Computed values

r²SCAN predicts that Os in Cu at 450 K has a grain-boundary segregation free energy ΔG_seg of -0.168 eV, an E_seg at the most stable site of -0.255 eV and a solute-induced volume change ΔV per solute atom of 3.76 Å3.
r²SCAN predicts that Al in Ni at 600 K has a grain-boundary segregation free energy ΔG_seg of -0.141 eV, an E_seg at the most stable site of -0.189 eV and a solute-induced volume change ΔV per solute atom of 1.79 Å3.
r²SCAN predicts that P-doped Cu at 850 K has a grain-boundary segregation free energy ΔG_seg of -0.824 eV, an E_seg at the most stable site of -1.05 eV and a solute-induced volume change ΔV per solute atom of 1.30 Å3.
r²SCAN predicts that Mg-doped Ni at 600 K has a grain-boundary segregation free energy ΔG_seg of -0.566 eV, an E_seg at the most stable site of -0.675 eV and a solute-induced volume change ΔV per solute atom of 4.36 Å3.
r²SCAN predicts that Fe in Cu at 650 K has a grain-boundary segregation free energy ΔG_seg of -0.149 eV, an E_seg at the most stable site of -0.138 eV and a solute-induced volume change ΔV per solute atom of 1.30 Å3.
r²SCAN predicts that Zr in Cu at 600 K has a grain-boundary segregation free energy ΔG_seg of -1.04 eV, an E_seg at the most stable site of -1.22 eV and a solute-induced volume change ΔV per solute atom of 11.8 Å3.
r²SCAN gives As-doped Ni at 600 K a grain-boundary segregation free energy ΔG_seg of -0.663 eV, an E_seg at the most stable site of -0.843 eV and a solute-induced volume change ΔV per solute atom of 2.80 Å3.
r²SCAN gives Re-doped Cu at 700 K a grain-boundary segregation free energy ΔG_seg of -0.270 eV, an E_seg at the most stable site of -0.362 eV and a solute-induced volume change ΔV per solute atom of 4.50 Å3.
r²SCAN predicts that Sc-doped Cu at 450 K has a grain-boundary segregation free energy ΔG_seg of -0.858 eV, an E_seg at the most stable site of -0.983 eV and a solute-induced volume change ΔV per solute atom of 9.34 Å3.